Calculated properties

trigonal Zn2LaBaSi2 (#164) by PBEsol → formation energy -0.53 eV/atom